CaCu2O3 in Pmmn; r²SCAN; spin polarisation of the current, negative for the minority spin 0.0 %; lowest plasma frequency of any direction 0.27 eV; highest plasma frequency of any direction 6.65 eV; resistivity times mean free path 17.2 10⁻¹⁶ Ω m²; resistivity times mean free path, along the best axis 5.8 10⁻¹⁶ Ω m²; root-mean-square Fermi velocity 5.19 10⁵ m/s
La3VC3 in Cmcm; r²SCAN; spin polarisation of the current, negative for the minority spin 0.0 %; lowest plasma frequency of any direction 0.99 eV; highest plasma frequency of any direction 2.08 eV; resistivity times mean free path 58.9 10⁻¹⁶ Ω m²; resistivity times mean free path, along the best axis 34.1 10⁻¹⁶ Ω m²; resistivity times mean free path, along the worst axis 130.7 10⁻¹⁶ Ω m²
MgCo4Ge6 in I-42m; r²SCAN; spin polarisation of the current, negative for the minority spin 0.0 %; lowest plasma frequency of any direction 1.77 eV; highest plasma frequency of any direction 3.25 eV; resistivity times mean free path 28.7 10⁻¹⁶ Ω m²; resistivity times mean free path, along the best axis 22.5 10⁻¹⁶ Ω m²; resistivity times mean free path, along the worst axis 64.4 10⁻¹⁶ Ω m²
ZrCrSi in Pnma; r²SCAN; spin polarisation of the current, negative for the minority spin 0.0 %; lowest plasma frequency of any direction 1.35 eV; highest plasma frequency of any direction 4.28 eV; resistivity times mean free path 20.4 10⁻¹⁶ Ω m²; resistivity times mean free path, along the best axis 9.1 10⁻¹⁶ Ω m²; resistivity times mean free path, along the worst axis 59.1 10⁻¹⁶ Ω m²
MgNiGa2 in Cmcm; r²SCAN; spin polarisation of the current, negative for the minority spin 0.0 %; lowest plasma frequency of any direction 4.50 eV; highest plasma frequency of any direction 6.54 eV; resistivity times mean free path 11.8 10⁻¹⁶ Ω m²; resistivity times mean free path, along the best axis 9.8 10⁻¹⁶ Ω m²; resistivity times mean free path, along the worst axis 18.2 10⁻¹⁶ Ω m²
IrIn3 in P42/mnm; r²SCAN; spin polarisation of the current, negative for the minority spin 0.0 %; lowest plasma frequency of any direction 2.03 eV; highest plasma frequency of any direction 2.27 eV; resistivity times mean free path 51.2 10⁻¹⁶ Ω m²; resistivity times mean free path, along the best axis 43.1 10⁻¹⁶ Ω m²; resistivity times mean free path, along the worst axis 56.5 10⁻¹⁶ Ω m²
SnSiP in P-3m1; r²SCAN; spin polarisation of the current, negative for the minority spin 0.0 %; lowest plasma frequency of any direction 1.67 eV; highest plasma frequency of any direction 5.25 eV; resistivity times mean free path 28.5 10⁻¹⁶ Ω m²; resistivity times mean free path, along the best axis 21.2 10⁻¹⁶ Ω m²; resistivity times mean free path, along the worst axis 91.1 10⁻¹⁶ Ω m²
OsGa2Sn in P42/mnm; GGA-PBEsol; spin polarisation of the current, negative for the minority spin 0.0 %